- Cd31RuSe32 [P1]: r2SCAN theoretical density 6.92 g cm⁻³, decomposition energy ΔE_d (compound minus competing phases) 117 meV atom⁻¹, cohesion energy 2.52 eV atom⁻¹
- VAs(110) surface [P6_3/mmc]: r2SCAN+rVV10 work function φ 5.08 eV
- Mg4CdTe5 [P3m1], (01-11) surface: r2SCAN (remark: perhaps lowered by a distortion) surface formation energy 0.40 J/m2
- Cs12Pb11SnBr24Cl12 [C2/m]: HSEsol theoretical density 4.86 g cm⁻³, decomposition energy ΔE_d (compound minus competing phases) 8 meV atom⁻¹